Simulation summary

We ran optB88-vdW on the (010) surface plane of SnAuCa4N2 (space group Amm2, no. 38) (5.2-Å-thick slab) (remark: doubtful: it includes the strain energy of another functional's geometry) and found that its γ_surf is 1.23 J m-2. We ran EAM (force field) on the (110) surface plane of Ni2Co2Fe (space group I4mm, no. 107) (3.5-Å-thick slab) and found that its γ_surf is 1.94 J m-2. When the (100) surface of Mg8In3 (space group C2/m) (14.4 Å film) is calculated with r2SCAN, the γ_surf is 0.76 J m-2. When the (100) surface plane of germanium(IV) oxide (space group Pnma, no. 62) (9.7-Å-thick slab) is calculated with r2SCAN, the γ_surf is 1.32 J m-2. We ran PET-MAD-S 1.6 (machine-learned potential) on the (100) surface plane of W5NbTa2 (space group I4/mmm, no. 139) (9.0-Å-thick slab) and found that its γ_surf is 3.13 J m-2. When the (110) surface of Ca2V2O7 (space group C2/m) (5.6 Å film) is calculated with r2SCAN, the γ_surf is 0.66 J m-2. We ran PET-OMAD-S (machine-learned potential) on the (100) surface of MgTl2SiTe4 (space group I-42m) (4.2 Å film) and found that its γ_surf is 0.21 J m-2. We ran HSE06 on the (100) surface plane of HfAsP (space group P4/nmm, no. 129) (3.6-Å-thick slab) (remark: doubtful: it includes the strain energy of another functional's geometry) and found that its γ_surf is 0.83 J m-2. We ran r²SCAN+D4 on the (100) surface plane of ordered Hg0.5Zn0.5Se (space group Pna2_1, no. 33) (14.3-Å-thick slab) and found that its γ_surf is 0.35 J m-2. We ran r2SCAN on the (10-11) surface of Ti2Cr2C3 (space group R-3m) (7.6 Å film) (remark: doubtful: the reference from which the result counts may be unsound) and found that its γ_surf is 2.74 J m-2. We ran HSE06 on the (11-20) surface plane of MoV6 (space group R-3, no. 148) (5.6-Å-thick slab) (remark: doubtful: it includes the strain energy of another functional's geometry) and found that its γ_surf is 3.18 J m-2. We ran r²SCAN+D3(BJ) on the (100) surface plane of α-divanadium pentoxide (5.3-Å-thick slab) and found that its γ_surf is 0.49 J m-2. We ran LDA on the (100) surface plane of Sn2La4O (space group I4/mmm, no. 139) (4.8-Å-thick slab) (remark: doubtful: it includes the strain energy of another functional's geometry) and found that its γ_surf is 0.92 J m-2. We ran HSEsol on the (11-20) surface plane of Ga4CoRu2Sc (space group R-3m, no. 166) (10.6-Å-thick slab) (remark: doubtful: it includes the strain energy of another functional's geometry) and found that its γ_surf is 1.83 J m-2. When the (100) surface of K3F2Br (space group Immm) (12.8 Å film) is calculated with r²SCAN+SOC (remark: doubtful: it includes the strain energy of another functional's geometry), the γ_surf is 0.32 J m-2. When the (001) surface plane of Ni3Si4 (space group C2/m, no. 12) (17.9-Å-thick slab) is calculated with PET-OMat-S (machine-learned potential), the γ_surf is 1.48 J m-2. When the (100) surface plane of Pb2Pd (space group I4/mcm, no. 140) (17.2-Å-thick slab) is calculated with HSE06 (remark: doubtful: it includes the strain energy of another functional's geometry), the γ_surf is 0.58 J m-2. We ran HSEsol on the (10-10) surface plane of Ni8Co3Fe (space group P-31m, no. 162) (7.4-Å-thick slab) (remark: doubtful: it includes the strain energy of another functional's geometry) and found that its γ_surf is 2.10 J m-2. When the (10-10) surface of YAlSi (space group P-62m) (18.1 Å film) is calculated with rMS-RPBEl (remark: doubtful: it includes the strain energy of another functional's geometry), the γ_surf is 1.15 J m-2. We ran GAM on the (100) surface plane of Al2Ag2La (space group P4/nmm, no. 129) (6.6-Å-thick slab) (remark: doubtful: it includes the strain energy of another functional's geometry) and found that its γ_surf is 1.12 J m-2. When the (100) surface plane of PtCa2O4 (space group Pbam, no. 55) (8.6-Å-thick slab) is calculated with vdW-DF-C09 (remark: doubtful: it includes the strain energy of another functional's geometry), the γ_surf is 2.28 J m-2. We ran PBEsol on the (110) surface of Ag2ZnSiS4 (space group Pmn21) (10.0 Å film) and found that its γ_surf is 0.23 J m-2. When the (010) surface plane of Au2La3As4 (space group C2/m, no. 12) (8.4-Å-thick slab) is calculated with MACE-MPA-0 (machine-learned potential), the γ_surf is 0.82 J m-2. When the (11-20) surface plane of KRb2At3 (space group P-3m1, no. 164) (10.4-Å-thick slab) is calculated with PBEsol, the γ_surf is 0.16 J m-2. When the (010) surface of In2Au2Sn (space group P21/m) (9.4 Å film) is calculated with BEEF-vdW (remark: doubtful: it includes the strain energy of another functional's geometry), the γ_surf is 0.45 J m-2. When the (110) surface plane of PdZrHfMg (space group P4mm, no. 99) (13.8-Å-thick slab) is calculated with r²SCAN+SOC (remark: doubtful: it includes the strain energy of another functional's geometry), the γ_surf is 1.67 J m-2. When the (100) surface plane of Al2Cu2Ag (space group P4/mbm, no. 127) (10.7-Å-thick slab) is calculated with EAM (force field), the γ_surf is 1.21 J m-2. When the (11-20) surface of Hf2NiCu3Ga2 (space group P3m1) (6.2 Å film) is calculated with PBEsol, the γ_surf is 2.00 J m-2. When the (001) surface plane of Ni2Pt2CoMn (space group P2/m, no. 10) (12.7-Å-thick slab) is calculated with HSE06 (remark: doubtful: it includes the strain energy of another functional's geometry), the γ_surf is 1.25 J m-2. When the (110) surface plane of Fe4Mo (space group I4/m, no. 87) (4.5-Å-thick slab) is calculated with PBEsol+SOC (remark: doubtful), the γ_surf is 3.15 J m-2. We ran HSE06 on the (100) surface plane of Pt3CoFe4 (space group I4/mmm, no. 139) (3.8-Å-thick slab) (remark: doubtful: it includes the strain energy of another functional's geometry) and found that its γ_surf is 1.93 J m-2. When the (010) surface plane of MgLiCl2Br (space group P2_1/m, no. 11) (11.3-Å-thick slab) is calculated with HSE06, the γ_surf is 0.20 J m-2.